Computed values

formula & method & remark & result \\
\hline
(In$_{0.73}$Ga$_{0.27}$)$_2$O$_3$ glass & r2SCAN+rVV10 & a learned potential made the glass & harmonic c$_V$ at 100 K 0.174 J/(g K); harmonic c$_V$ at 150 K 0.251 J/(g K); harmonic c$_V$ at 200 K 0.310 J/(g K); harmonic c$_V$ at 250 K 0.354 J/(g K); harmonic c$_V$ at 300 K 0.385 J/(g K); harmonic c$_V$ at 400 K 0.424 J/(g K) \\
As–Se–S glass (27 at.% As, 43 at.% Se and 30 at.% S) & r2SCAN+rVV10 & a learned potential made the glass & harmonic c$_V$ at 100 K 0.251 J/(g K); harmonic c$_V$ at 150 K 0.305 J/(g K); harmonic c$_V$ at 200 K 0.335 J/(g K); harmonic c$_V$ at 250 K 0.353 J/(g K); harmonic c$_V$ at 300 K 0.363 J/(g K); harmonic c$_V$ at 400 K 0.374 J/(g K) \\
amorphous Si56Zr23B21 oxynitride with 40% N & r2SCAN+rVV10 & a learned potential made the glass & harmonic c$_V$ at 500 K 0.805 J/(g K); harmonic c$_V$ at 600 K 0.858 J/(g K) \\
Si-Sr-O-N glass (cation ratio Si:Sr = 81:19, N/(N+O) = 0.38) & r2SCAN+rVV10 & a learned potential made the glass & harmonic c$_V$ at 100 K 0.218 J/(g K); harmonic c$_V$ at 150 K 0.342 J/(g K); harmonic c$_V$ at 200 K 0.449 J/(g K); harmonic c$_V$ at 250 K 0.539 J/(g K); harmonic c$_V$ at 300 K 0.615 J/(g K); harmonic c$_V$ at 400 K 0.728 J/(g K) \\
SiTiLiO$_x$ glass (Si:Ti:Li = 67:20:13) & r2SCAN+rVV10 & a learned potential made the glass & harmonic c$_V$ at 500 K 0.971 J/(g K); harmonic c$_V$ at 600 K 1.03 J/(g K) \\
SiC glass (atomic ratio Si:C = 29:71, 2.052 g/cm3) & r2SCAN+rVV10 & a learned potential made the glass & harmonic c$_V$ at 500 K 1.10 J/(g K); harmonic c$_V$ at 600 K 1.19 J/(g K) \\
As–Te–Se glass (37 at.% As, 17 at.% Te and 46 at.% Se) & r2SCAN+rVV10 & a learned potential made the glass & harmonic c$_V$ at 500 K 0.286 J/(g K); harmonic c$_V$ at 600 K 0.287 J/(g K) \\
Si$_{0.511}$C$_{0.278}$N$_{0.211}$:H glass (10 at.% H, 2.580 g/cm3) & r2SCAN+rVV10 & a learned potential made the glass & harmonic c$_V$ at 500 K 1.04 J/(g K); harmonic c$_V$ at 600 K 1.11 J/(g K) \\